Within r2SCAN, cubic AlRu in Pm-3m (relaxed [100] tensile loading at a fixed hydrostatic pressure of 4 GPa, with the pressurized crystal as the stress and strain reference) is found to have a transverse strain perpendicular to the loading direction and to [010] at 15% tensile strain of -4.0 %, a transverse strain perpendicular to the loading direction and to [010] at 16.4% tensile strain of -4.4 %, a transverse strain perpendicular to the loading direction and to [010] at 17.5% tensile strain of -4.8 %, a transverse strain perpendicular to the loading direction and to [010] at 18.1% tensile strain of -5.0 %, a transverse strain perpendicular to the loading direction and to [010] at 18.8% tensile strain of -5.3 % and a transverse strain perpendicular to the loading direction and to [010] at 20% tensile strain of -5.8 %.
cubic Si in Fd-3m (under uniaxial tension along [100], all other stress components relaxed) was studied in r2SCAN, where its transverse strain along [010] at 15% tensile strain equals -2.8 %, its transverse strain along [010] at 17.5% tensile strain equals -3.0 %, its transverse strain along [010] at 20% tensile strain equals -3.2 %, its transverse strain along [010] at 22.5% tensile strain equals -3.5 %, its transverse strain along [010] at 25% tensile strain equals -3.8 % and its transverse strain along [010] at 27.5% tensile strain equals -4.5 %.
Cu in Fm-3m (in compression along [100], other stresses relaxed) was studied in r2SCAN, where its ε_trans along [010] at ε_axial = −8% equals 4.0 %, its ε_trans along [010] at ε_axial = −8.3% equals 4.2 %, its ε_trans along [010] at ε_axial = −8.6% equals 4.4 %, its ε_trans along [010] at ε_axial = −10% equals 5.2 % and its ε_trans along [010] at ε_axial = −12% equals 6.5 %.
cubic Ge in Fd-3m (under uniaxial tension along [111], all other stress components relaxed) was studied in r2SCAN, where its transverse strain along [1-10] at 1% tensile strain equals -0.1 %, its transverse strain along [1-10] at 2.5% tensile strain equals -0.3 %, its transverse strain along [1-10] at 5% tensile strain equals -0.6 %, its transverse strain along [1-10] at 7.5% tensile strain equals -0.8 %, its transverse strain along [1-10] at 10% tensile strain equals -1.0 % and its transverse strain along [1-10] at 12.5% tensile strain equals -1.1 %.
Within r2SCAN, tetragonal WSi2 in I4/mmm (structure type C11b, tensile axis [001], superposed hydrostatic tension held at 2 GPa, other stresses relaxed, hydrostatic state taken as zero stress and strain) is found to have a transverse strain perpendicular to the loading direction and to [100] at 1% tensile strain of -0.2 %, a transverse strain perpendicular to the loading direction and to [100] at 2.5% tensile strain of -0.4 %, a transverse strain perpendicular to the loading direction and to [100] at 5% tensile strain of -0.8 % and a transverse strain perpendicular to the loading direction and to [100] at 7.5% tensile strain of -1.2 %.
tetragonal TiBaO3 in P4mm (tetragonal perovskite structure, in tension along [001], other stresses relaxed) was studied in r2SCAN (remark: in r2SCAN the structure is unstable, or nearly so, even before it's strained; the structure may change to another form before the highest stress), where its transverse strain along [100] at 55% tensile strain equals -7.0 % and its transverse strain along [100] at 57.5% tensile strain equals -6.4 %.
An ordered alloy with Y on 1 of 8 Al sites in AlN in P63mc (wurtzite structure, neutral Al7YN8 cell of symmetry P3m1, in tension along [0001], other stresses relaxed) was studied in r2SCAN, where its transverse strain along [2-1-10] at 1% tensile strain equals -0.2 %, its transverse strain along [2-1-10] at 2.5% tensile strain equals -0.6 %, its transverse strain along [2-1-10] at 5% tensile strain equals -1.0 %, its transverse strain along [2-1-10] at 7.5% tensile strain equals -1.5 %, its transverse strain along [2-1-10] at 10% tensile strain equals -1.8 % and its transverse strain along [2-1-10] at 12.5% tensile strain equals -2.1 %.
Within r2SCAN, an ordered alloy formed by replacing 1 out of every 8 Ga atoms with Ge in GaAs in F-43m (neutral Ga7GeAs8 supercell, space group F-43m, uniaxial tension along [111], all other stress components relaxed) is found to have a transverse strain perpendicular to the loading direction and to [1-10] at 15% tensile strain of -2.2 %, a transverse strain perpendicular to the loading direction and to [1-10] at 16.7% tensile strain of -2.2 %, a transverse strain perpendicular to the loading direction and to [1-10] at 17.5% tensile strain of -2.3 %, a transverse strain perpendicular to the loading direction and to [1-10] at 18.8% tensile strain of -2.2 % and a transverse strain perpendicular to the loading direction and to [1-10] at 20% tensile strain of -2.2 %.